Calculated properties

monoclinic HfO<sub>2</sub>, defect pair of substitutional In on the Hf site and substitutional Lu on the Hf site, net spin 1 μB at charge -1 and 0 μB at charge -2, in a metastable form at charge -1 by r2SCAN meta-GGA (remark: one charge is never the lowest (negative U); the pair isn't bound at some charges; depends on the cell's size; from an extrapolated curve; such values missed their lab check) → lattice relaxation energy in charge state -1, starting from the relaxed structure of charge state -2 0.32 eV, S<sub>HR</sub> in charge state -1, from the geometry of charge state -2 4.9
the reaction H2O2* → OOH* + H* on Ir(111) precovered with 2.5 Me-amd per nm², 1.61 nm² cell, Me-amd: N,N'-dimethylacetamidinate by r²SCAN+rVV10//rev-vdW-DF2 (remark: the same calculation in rev-vdW-DF2 missed its lab check on clean surfaces' barriers; it binds differently on the clean surface; the clean surface's cell may differ in width) → change in apparent activation energy relative to the clean surface, both measured from the gas phase -0.32 eV
α-quartz SiO2(0001) with 9.7 F per nm², etch step (*O)2SiF2 + CF3(g) → (*O)SiF2(CF3) + *O• (CF3• breaking the Si-O back bond, from the Si side), 1.44 nm² cell by RPBE//r²SCAN+rVV10 (remark: r2SCAN+rVV10 missed its lab check on barriers; semilocal DFT tends to lower or remove radicals' barriers) → intrinsic activation energy (relative to the adsorbed reactant) 2.75 eV, transition-state energy relative to the separated reactants 2.93 eV, transition-state energy relative to the final state, E<sub>TS</sub> − E<sub>FS</sub> 0.04 eV, effective barrier, defined as the largest rise from any state to a later state 2.93 eV
reaction GeH<sub>4</sub>(g) + SiHCl<sub>3</sub>(g) → GeH<sub>3</sub>SiCl<sub>3</sub>(g) + H<sub>2</sub>(g) by CCSD(T)//ωB97X-D3(BJ) (remark: not checked against measurements; its basis overbinds saddles with such heavy atoms, so the barrier is probably too low) → activation enthalpy at 298 K relative to the separated reactants on the singlet surface 284.2 kJ mol⁻¹
amorphous-phase In<sub>2</sub>O<sub>3</sub>, reaction In-O + H2S → In-SH + H-O of one molecule with one In-O bond, at one 2.14 Å bond picked as typical, with the attacked In bonded to 6 O, and the leaving O to 3 In at angles of 100° and 118° to the bond by r²SCAN on r²SCAN+rVV10 geometries (remark: the same calculation in r2SCAN+rVV10 missed its lab check on reaction energies; a learned potential made the glass; other bonds change too; the search is unsure in glasses with a metal; the molecule falls apart with no barrier; the attacked bond doesn't fully break) → reaction energy relative to the gas-phase molecule and the pristine glass (negative = exothermic) 2.93 eV
amorphous InGaO_x (In/Ga = 1/2), O atom (bonded to 3 In and 1 Ga; 3.85 Å from the defect) at an O vacancy (charge 0; the missing O was bonded to 2 In and 1 Ga; nearest metals Ga at 1.4 Å, In at 2.1 Å, In at 2.5 Å, Ga at 2.9 Å and Ga at 3.3 Å) by r2SCAN meta-GGA (remark: such values missed their lab check; a learned potential made the glass) → ¹⁷O NMR quadrupolar coupling parameter C_Q 1.53 MHz, EFG asymmetry parameter η 0.64
wurtzite GaN in P63mc, As on N's site next to As on N's site, net spin 1 μB at charge +1 and 0 μB at charge 0 by r2SCAN meta-GGA → mass-weighted atomic displacement between the relaxed +1 and 0 charge states 2.53 amu^½ Å, largest atom displacement on changing charge state, +1/0 0.14 Å
initially bare Si(111), with adatoms and rest atoms (2×2), after adsorbing 5.2 Cl per nm², removal of one surface atom as SiCl(g), 1.53 nm² cell by HSE06//r²SCAN+rVV10 (remark: not checked against measurements; a rebuilt layer, which a real surface needn't reach; an upper bound) → minimum removal energy over the sites sampled, any ligands coming from the surface 3.74 eV
the aqueous cleavage of the Sn-O bond of Sn(OH)3-OZn(OH)(H2O)2 (a cluster model of an oxide of In, Ga, Zn or Sn, such as IGZO or ITO) by H2O2 (keeping its O-O bond), 3 further explicit waters, etchant at 1 mol/L, a path on which the metal first binds the new group by LC-ωPBE-D3(BJ)/SMD//B3LYP-D4 (remark: this method missed its lab check; includes the metal's uptake of water; the metal may hold too few waters; forms with a further bridge, which can be much lower, were left out) → ΔG of the product complex vs. separated reactants (25 °C) -69.9 kJ mol⁻¹
(CH3)2NNH2* → CH3N(CH2)NH2* + H* on Ru(0001) already carrying 9.8 × 10¹⁴ O adatoms/cm², simulation cell of 1.02 nm² in the surface plane by RPBE//rev-vdW-DF2 → barrier height from the adsorbed reactant to the transition state 1.10 eV, change in apparent activation energy relative to the clean surface, both measured from the gas phase 0.43 eV
amorphous In-Ga-Zn-O (In:Ga:Zn = 2:3:1), O atom (neighbours Ga at 1.84 Å (which has 4 O), In at 2.06 Å (6 O), Zn at 2.07 Å (5 O)), defect-free, quenched sample 5, rearranged to a lower form, 1 eV broadening, energy scale calibrated to ZnO's measured peak by r²SCAN with a full core hole (remark: such values missed their lab check; a learned potential made the glass) → O K-edge absorption onset at a cross section of 0.25 Mb 531.83 eV, intensity-weighted mean energy of the O K-edge absorption (528–548 eV) 538.76 eV, energy of the 1st of 4 peaks in the oxygen K-edge X-ray absorption spectrum 534.1 eV, photon energy of O K-edge absorption peak 2 of 4 537.3 eV, position of the 3rd of 4 oxygen K-edge X-ray absorption peaks 544.6 eV, position of the 4th of 4 absorption peaks at the O K edge 546.9 eV
NH2 adsorbed on Mo(321) precovered with 2.7 CH2CHCH2 per nm², 1.11 nm² cell by rev-vdW-DF2 → shortest N–Mo bond length between adsorbate and surface 2.16 Å, maximum N-H bond length within the adsorbate 1.03 Å